Computed values

When Rh2Zn2Si (P4/mbm) is calculated with DFT-r2SCAN, the ρλ product along the least favorable axis is 20.2 ×10⁻¹⁶ Ω m². When La2TiIr4Si3 (P-4m2) is calculated with DFT-r2SCAN, the density of states at the Fermi level is 0.47 per eV per atom.